r2SCAN run on RbLiZnSe2 (I-4m2) finished: mean electron mass = 0.22 electron masses
r2SCAN run on Fr2AgBiCl6 (Fm-3m) finished: mean electron mass = 0.38 electron masses